| compound | symmetry | theory | mean atomic volume [Å^3/atom] |
|---|---|---|---|
| SrPbMn4O6 | Cmmm | GGA-PBE | 15 |
| 1T-HfS2 | P-3m1 | PBE+D3(BJ) | 22 |